Computed values

At the r2SCAN level, nitrogen on oxygen's site with extra hydrogen near the interface of amorphous SiO2 on amorphous InGaZnO4, model 2 (1.8 Å into the amorphous SiO2 from interface 1) (remark: one site in one model; shallow levels aren't counted) shows a stable charge q between the valence and conduction band edges of a-InGaZnO4 of 0.00 e.
According to HSE06, O-vacancy defect near the interface of an amorphous Al2O3 film on amorphous InGaZnO4 (0.7 Å into the amorphous InGaZnO4 from interface 2) (remark: one site in one model; shallow levels aren't counted; a lower structure may be missing) has a stable charge q between the valence and conduction band edges of a-InGaZnO4 of 2 e.